Simulation summary

Task: estimate the binary-encounter-Bethe (BEB) theory on G0W0 levels//ωB97X-D3(BJ) result for gaseous GaMe3(AsH3) (name: (arsine)trimethylgallium) (remark: not checked against measurements).
Answer: Maxwell-averaged electron ionisation rate coefficient ⟨σv⟩ at Te = 2 eV 5.6e-16 m³/s, Maxwell-averaged electron ionisation rate coefficient ⟨σv⟩ at Te = 3 eV 4.4e-15 m³/s, Maxwell-averaged electron ionisation rate coefficient ⟨σv⟩ at Te = 5 eV 2.8e-14 m³/s and Maxwell-averaged electron ionisation rate coefficient ⟨σv⟩ at Te = 10 eV 1.4e-13 m³/s

Q: What does r²SCAN give for Pd on Ti's site in tetragonal SrTiO3 (I4/mcm) (net spin 1 μB at charge -1 and 2 μB at charge -2) (remark: depends on the cell's size; may include a distortion of the host itself; from an extrapolated curve; such barriers missed their lab check, and real ones can be far lower)?
A: The nonradiative electron capture barrier in the Marcus approximation, charge state -1 before capture is 0.06 eV, the classical hole capture barrier at charge -2 from the configuration coordinate diagram is 0.21 eV and the Marcus activation energy for hole capture by the defect in charge state -2 is 0.16 eV.

Task: estimate the ωB97M-V/SMD//B3LYP-D4 result for the fifth transition state in the aqueous cleavage of the Si-O bond of Si(NH2)2(OH)-OSiH3 (a cluster model of silicon oxynitride) by HF with H3PO4 (3 further explicit waters, etchant at 1 mol/L, its parts already together, associative path; at this point: H transfer).
Answer: Wiberg bond index (WBI) for the Si-O bond to the departing group 0.44, IAO net charge q(Si) of the central atom 1.84 e and net atomic charge of the leaving O from IAO population analysis -0.90 e

Q: What does rev-vdW-DF2//r2SCAN+rVV10 give for the reaction O-Mn(EtCp)* + H2 → O-MnH* + EtCpH (co-reactant's ligand exchange; following O-H* + Mn(EtCp)2 → O-Mn(EtCp)* + EtCpH; the grafted Mn is bonded to one O and one OH of the surface) on α-cristobalite SiO2(101) surface with a single-silanol density of 4.9 nm⁻² (1.63 nm² simulation cell) (remark: not checked against measurements)?
A: The E_ads before reaction (negative = bound) is -0.04 eV, the E(separated products) − E(separated reactants) is 1.22 eV, the energy of reaction from isolated reactants to adsorbed products, before any product desorbs is 0.41 eV and the energy required to desorb the gaseous product is 0.81 eV.